DFT results

r2SCAN+rVV10 run on CsRbGeI4 (I4mm) finished: electrons per atom (filled shells, Cs 5p) = 6.0, band centre from the valence band top (filled shells, Cs 5p) = -8.36 eV, electrons per atom (filled shells, Rb 4p) = 6.0, band centre from the valence band top (filled shells, Rb 4p) = -11.19 eV, electrons per atom (filled shells, Ge 4s) = 1.9, band centre from the valence band top (filled shells, Ge 4s) = -7.14 eV